InP doped to 10^18.3 cm⁻³ with zinc, grown at 475 °C in 10^−1 bar of hydrogen with the anion chemical potential a fraction 0.33 of the way from the anion-poor to the anion-rich limit, and subsequently annealed at 475 °C
functional: VASP (PBEsol with hybrid band edges)
log₁₀ of the hole density in cm⁻³: 17.06
acceptor level E$_A$: 0.0341 eV
log10(compensating charge concentration [cm^-3]): 17.9
thermodynamic supersaturation: 0.0826 eV

GaSb–40% AlSb solid solution with 10^19.65 cm⁻³ Be doping, grown at 700 °C (anion share 0.6)
functional: our DFT code (r²SCAN)
log₁₀ of the hole density in cm⁻³: 19.65
acceptor level E$_A$: 0.0177 eV
log10(compensating charge concentration [cm^-3]): 13.8
log₁₀ solid solubility (cm⁻³): 20.23
thermodynamic supersaturation: -0.277 eV

WS$_2$ with 10^20.67 niobium dopant atoms per cubic centimetre, synthesized at 1100 °C with the anion share set to 0.9
functional: HSE06 defect energies with mass action
log₁₀ of the hole density in cm⁻³: 20.67
thermodynamic supersaturation: -0.0128 eV

AlAs–39% GaAs solid solution with 10^18.5 cm⁻³ Be doping, grown at 800 °C (anion share 0.5)
functional: VASP (PBEsol)
log₁₀ of the hole density in cm⁻³: 18.34
log₁₀ solid solubility (cm⁻³): 20.16
thermodynamic supersaturation: -0.639 eV